At the r2SCAN+rVV10 level, a neutral B atom on Ga's site in H-terminated GaN(000-1) (three-quarters of the surface atoms H-terminated, A = 1.05 nm² per cell) shows a Bader charge of B in the first subsurface layer of 2.24 e, a B Bader charge (4th atomic layer) of 2.20 e and a B Bader charge, sixth atomic layer of 2.19 e.
At the r2SCAN level, B incorporated on the Se sublattice (B_Se) in ordered ZnSe₀.₂₅S₀.₇₅ (space group P-43m, No. 215) (ordered alloy) (remark: this charge state isn't settled) shows a Bader charge on B for defect charge state q = +1 of 0.04 e and a Bader charge on B for defect charge state q = -1 of -0.67 e.